{"formula": "CaHPZn", "sg": "P63mc", "xc": "HSE06 hybrid DFT", "average volume per atom [Å^3/atom]": 16.8}
{"formula": "gallium(II) sulfide", "sg": "R-3m", "case": "Al_S, site fraction 1/26", "xc": "rVV10", "substitutional energy [eV]": 3.68}
{"formula": "V2AuS4", "sg": "Imm2", "xc": "r2SCAN-L", "remark": "doubtful: it includes the strain energy of another functional's geometry", "E_form [eV atom⁻¹]": -0.87}
{"formula": "Au2CuNiSn2", "sg": "Immm", "case": "(100) face, slab thickness = 7.9 Å", "xc": "r2SCAN meta-GGA", "remark": "doubtful", "D(E) averaged from about 0.2 eV below to about 0.2 eV above E_F [states/eV per atom]": 0.373}
{"formula": "D022 VPt3", "sg": "I4/mmm", "case": "Li substituting for Pt (site 2 of 2), 1 in 24", "xc": "r2SCAN+D3(BJ)", "remark": "doubtful: it includes the strain energy of another functional's geometry", "substitutional energy [eV]": -0.05}
{"formula": "AlCuHfIr", "sg": "F-43m", "case": "Zr_Hf, site fraction 1/8", "xc": "BLYP", "D(E) averaged from about 0.4 eV below to about 0.4 eV above E_F [states/eV per atom]": 0.567}
{"formula": "Mn5Ta4W", "sg": "P4/mmm", "xc": "DFT (PBEsol)", "E_form [eV atom⁻¹]": -0.21}
{"formula": "Li2MnSe4Sn", "sg": "I-4", "xc": "CAM-B3LYP", "theoretical largest spacing between adjacent energy levels near the Fermi level [eV]": 5.141, "theoretical energy gap between occupied and unoccupied states [eV]": 5.141, "max. atomic spin moment m_s [μB]": 4.503, "observed": "Li2MnSe4Sn (orthorhombic): band gap 2.03 eV"}